At the r²SCAN with spin–orbit coupling level, CuPt₄Pd₇ (P3̄m1, trigonal) shows a Cu orbital moment for magnetization along the c axis of 0.001 μ_B and a Cu orbital moment for magnetization along the a axis of 0.003 μ_B. According to r²SCAN with spin–orbit coupling, ZnCo₂ (I4/mmm, tetragonal) has a Co orbital moment for magnetization along the c axis of 0.065 μ_B and a Co orbital moment for magnetization along the a axis of 0.076 μ_B.